monoclinic MgZn3O4 (space group Cm, #8), neutral Zn monovacancy (site 1 of 3), -2.4% biaxial strain in the (11-20) plane, 32-atom supercell; DFT (PBEsol) (remark: doubtful: the moment doesn't fit the electron count, so bands are partly filled on this k-mesh); net spin moment of the cell 1.873 μB; largest spin moment on one atom 0.286 μB
CdI2-type MgBr2, In-on-Mg substitution, 11.1% In doping, -0.5% biaxial strain in the (0001) plane; PBE+D3(BJ) (remark: doubtful); net spin moment of the cell 0.481 μB; largest spin moment on one atom 0.175 μB
defect chalcopyrite ZnGa2S4 (space group I-4), Sb substituting for Zn, 1 in 5; PBEsol+D3; net spin moment of the cell 1 μB; largest spin moment on one atom 0.503 μB
monoclinic Cd3Zn2S3Se2 (space group Cm, #8), Sb-on-S substitution (next to 1 Cd and 3 Zn), substitution level 1/9; DFT (PBEsol) (remark: doubtful: the moment doesn't fit the electron count, so bands are partly filled on this k-mesh); net spin moment of the cell 0.879 μB; largest spin moment on one atom 0.182 μB
trigonal S (space group P3221, #154), As substitutional, substitution level 1/27; PBE+D3(BJ); net spin moment of the cell 1 μB; largest spin moment on one atom 0.674 μB
LaTeCl (space group P4/nmm), Ba substituting for La, 25% Ba; r2SCAN meta-GGA (remark: doubtful: the moment doesn't fit the electron count, so bands are partly filled on this k-mesh); net spin moment of the cell 0.531 μB; largest spin moment on one atom 0.122 μB
AlB5N6 (space group P31m), neutral N vacancy (site 1 of 3), 36-atom cell; DFT (PBE); net spin moment of the cell 1 μB; largest spin moment on one atom 0.118 μB
cubic MgZnAl4O8 (space group F-43m, #216), neutral Al monovacancy, 28-site supercell; DFT (PBEsol); net spin moment of the cell 3 μB; largest spin moment on one atom 0.391 μB
calcite (CaCO3), Cu-on-Ca substitution, 25% Cu doping; r2SCAN meta-GGA; net spin moment of the cell 1 μB; largest spin moment on one atom 0.696 μB
triclinic Y2Sc2Si2O9F (space group P1, #1), middle pair; r2SCAN meta-GGA; net spin moment of the cell 0.000 μB; largest spin moment on one atom 0.252 μB
trigonal W2S3Se (space group P3m1, #156), vanadium-on-W substitution (site 2 of 4), 8.33% V doping; DFT-LDA (remark: doubtful); net spin moment of the cell 0.020 μB; largest spin moment on one atom 0.006 μB
rhombohedral ScIn2GaO6 (space group R3, #146), neutral Sc monovacancy, 40-site supercell; r²SCAN+D3(BJ)-ATM; net spin moment of the cell 3 μB; largest spin moment on one atom 0.594 μB
zircon-type HfSiO4, Nb-on-Hf substitution, 12.5% Nb doping; DFT (PBE); net spin moment of the cell 1 μB
trigonal W2Mo2S7Te (space group P3m1, #156), As-on-S substitution (site 5 of 7), substitution level 1/21; r2SCAN meta-GGA (remark: doubtful); net spin moment of the cell 0.223 μB; largest spin moment on one atom 0.033 μB
C, P substitutional in a sheet, 3.12% P doping; PBE+D3; net spin moment of the cell 1 μB; largest spin moment on one atom 0.162 μB
SnSiO4 (space group I-4), Bi substituting for Si, 1 in 5; DFT (PBE); net spin moment of the cell 1 μB; largest spin moment on one atom 0.156 μB
BP (space group R3m), O substituting for P, 1 in 25; DFT-LDA (remark: doubtful); net spin moment of the cell 0.478 μB; largest spin moment on one atom 0.016 μB
AlN, C-on-N substitution, 6.25% C doping; DFT (PBEsol); net spin moment of the cell 1 μB; largest spin moment on one atom 0.324 μB
triclinic Hf3ZrS7Se (space group P1, #1), Nb-on-Hf substitution (site 2 of 3), substitution level 1/6; PBE+D3(BJ) (remark: doubtful); net spin moment of the cell 1 μB; largest spin moment on one atom 0.498 μB
rhombohedral MgZnO2 (space group R-3m, #166), neutral Zn monovacancy, biaxial ε∥ = -3% in (0001) ({111} in cubic indices), 28 atoms/cell; r2SCAN meta-GGA (remark: doubtful: the moment doesn't fit the electron count, so bands are partly filled on this k-mesh); net spin moment of the cell 1.696 μB; largest spin moment on one atom 0.112 μB
rhombohedral Al7P2As5 (space group R3m, #160), Sn-on-As substitution (site 4 of 5), substitution level 1/15; DFT (PBEsol) (remark: doubtful: the moment doesn't fit the electron count, so bands are partly filled on this k-mesh); net spin moment of the cell 0.555 μB; largest spin moment on one atom 0.173 μB
hexagonal Li3P (space group P63/mmc), Si substituting for P, under +2% of biaxial strain in the (0001) plane, 1 in 18; DFT-LDA (remark: doubtful); net spin moment of the cell 0.003 μB; largest spin moment on one atom 0.000 μB
hexagonal Y3SiF5 (space group P-62m, #189), neutral Y monovacancy, 27-site supercell; DFT (PBEsol) (remark: doubtful); net spin moment of the cell 1.001 μB
Li2ZrTeO6 (space group R3), neutral Zr vacancy, 40-atom cell; DFT (PBEsol); net spin moment of the cell 4.001 μB; largest spin moment on one atom 0.564 μB